| formula | space group | system | functional | remark | result |
|---|---|---|---|---|---|
| Y8SbAs3Te4 | R-3m | neutral Sb on the As site (SbAs), 32-atom cell, from the pure elements | r2SCAN | - | E_f 1.05 eV |
| MgZn2WO6 | R3 | neutral W vacancy (VW), 40-atom cell | RS-DDH | doubtful | calculated width of the largest electronic gap close to EF 2.232 eV |
| tellurium(VI) oxide | R-3c | Ti-for-Te substitution (TiTe), 1 in 8 | TASK | - | cell spin magnetic moment 2 μ_B; maximum local spin moment 0.222 μ_B |
| VPd2Ag | P4/mmm | - | r2SCAN | - | lattice parameter a 2.781 Å; lattice constant c 7.747 Å; mass per unit volume 10.30 g cm⁻³; average nearest-neighbor distance 2.675 Å; shortest nearest-neighbor distance 2.640 Å |